DFT results

formula; space group; system; theory; remark; result; expt.
hcp Zn; P63/mmc; (10-10) surface, 11.3 Å film; DFT-LDA; doubtful: it includes the strain energy of another functional's geometry; surface energy γ 1.51 J m-2; Zn (P63/mmc): mean surface energy = 0.83 J/m² (solid-vapor, at the melting point)
antifluorite K2PtCl6; Fm-3m; (110) surface, 10.3 Å film; BLYP; doubtful: it includes the strain energy of another functional's geometry; surface energy γ 0.11 J m-2; -
zinc-blende tin monocarbide; -; (1 1 0) face, 5.3 Å film, hydrogen-capped; DFT (PBE); -; E_vac − E_CBM 2.22 eV; -
RbLaO2; R-3m; S substituting for O, 1 in 14; DFT (PBE); -; "a-axis lattice constant 3.794 angstrom; unit cell dimension c 20.16 angstrom; average distance from the dopant site to its 3 nearest neighbors 2.911 angstrom; change in average atomic volume 3.929 %"; -
Sn3HfS7Se; Pm; Sn-site In (site 3 of 3), 1 in 6; DFT-LDA; doubtful: it includes the strain energy of another functional's geometry; substitution energy E_sub 0.38 eV; -
AlInSc2N4; Pmmm; neutral In on the Sc site, 32-atom cell, from the pure elements; revPBE; doubtful: it includes the strain energy of another functional's geometry; E_f 4.57 eV; -
BiSbI6; R3; freestanding sheet, 1 layer; PBE+D3; -; electron effective mass m* 0.37 m0; -
TaNbC2; P-6m2; -; DFT (PBEsol); -; "electronic density of states near the Fermi level (within about 0.2 eV) 0.422 states/eV per atom; average electron speed at the Fermi level 6.315 10⁵ m/s"; -
gallium sesquioxide; R-3; (11-20) face, 5.1 Å film; PBE+D3; -; E_vac − E_CBM 5.08 eV; Ga2O3 (C2/m): electron affinity = 4 eV (approximate)
Hf4S3Se5; Cm; freestanding sheet, 2 layers; HSE06@PBE; -; E_vac − E_CBM 4.72 eV; -
CrVSe2; P-3m1; (10-10) face, 6.3 Å film; vdW-DF-cx; not the ground state; workfunction 4.46 eV; -
WNbS2Se2; -; Se-site As (next to 2 Nb and 1 W) in a sheet, under +1.6% of biaxial strain in its plane, 12.5% As; DFT (PBE); -; "separation of the outermost nuclei along the surface normal 3.405 angstrom; average distance from the dopant site to its 3 nearest neighbors 2.616 angstrom; relative change in area per atom 0.000 %"; -
LiGaO2; P41212; -; DFT (PBE); doubtful; harmonic average of the effective mass of holes over crystal directions 1.892 m0; -
Hg4ZnTe5; R3m; (11-20) surface, 6.8 Å film; DFT (r2SCAN); -; theoretical smallest direct gap 1.150 eV; -
TiHf3C2N2; R3m; -; DFT (PBE); -; electronic density of states near the Fermi level (within about 0.4 eV) 0.255 states/eV per atom; -
CsKBr2; R-3m; -; WC; -; electron effective mass m* 0.38 m0; -
MgAgSb; F-43m; (110) surface, 6.9 Å film; MACE-MPA-0 (machine-learned potential); -; surface energy γ 0.55 J m-2; -
NbCu3SeS3; R3m; -; DFT (PBE); -; "average electronic part of the relative permittivity 6.619; polarization-averaged long-wavelength refractive index 2.573"; -
VHf3N4; Cmmm; -; DFT (PBE); doubtful: it includes the strain energy of another functional's geometry; heat of formation -1.55 eV/atom; -
CuNi2Co; Pmm2; -; SevenNet-0 (machine-learned potential); -; average volume per atom 11.1 Å³/atom; -
CdI2-type stannic selenide; -; freestanding sheet, 4 layers; r2SCAN+rVV10; -; valence band maximum below the vacuum level 6.18 eV; -
RuCoGa2; P4/mmm; (110) surface, 8.2 Å film; DFT (PBEsol); -; surface energy γ 1.87 J m-2; -
SbVTe2Se2; -; freestanding sheet; DFT (PBEsol); -; "electronic density of states near the Fermi level (within about 0.4 eV) 0.517 states/eV per atom; spin polarisation in the vicinity of the Fermi level 38.49 %; largest single-site spin moment (m_max) 1.215 μ_B; enthalpy of mixing from the two-dimensional end members SbVSe4 and SbVTe4 of the same structure type 3.516 meV/atom"; -
SrBaO2; P4/mmm; (1 1 0) face, 8.2 Å film; PBE+D4; -; valence band maximum below the vacuum level 3.04 eV; -